Compound, Symmetry, System, Functional, Magnetic moment per atom [Bohr magnetons per atom]
Al₄Co₅, I4/mmm, on the lattice of Fe4Co5, DFT-PBEsol, 0.38